First-principles data

| crystal | case | functional | remark | ΔE_c,nl on adsorption (nonlocal dispersion term) [eV] |
|---|---|---|---|---|
| EtOH adsorbed on bare tetragonal SrTiO3(001), SrO-ended | coverage 0.83 per nm², reacted: split into C2H5O (on Sr) and H (on O), 1 O-H bond opened | r²SCAN+rVV10 | the real surface's reconstruction is left out | -0.20 |
| SiMe3(NHSiMe3) adsorbed on fluorinated rutile SnO2(110), with 4.7 terminal F and 4.7 bridging F per nm² | intact molecule, surface coverage 0.78 nm^-2 | r²SCAN+rVV10 | the gap nearly closes, so it's sensitive to the cell and method | -0.51 |
| F2 adsorbed on W(110), with half a layer of O in threefold hollows (2×1) | coverage 0.88 per nm², reacted: split into 2 × F (on W), 1 F-F bond opened | r²SCAN+rVV10 | - | -0.22 |